Computed values

ordered Ge₀.₅Si₀.₅S₂ (No. 82) / PBEsol / VRH shear modulus G: 16.44 GPa / Hill-averaged Young's modulus: 40.09 GPa / second-order elastic constant C11: 47.00 GPa / second-order elastic constant C12: -2.35 GPa / second-order elastic constant C13: 24.15 GPa
Ga₂Pd₃ (No. 139) / r²SCAN / ΔEf: -0.59 eV atom⁻¹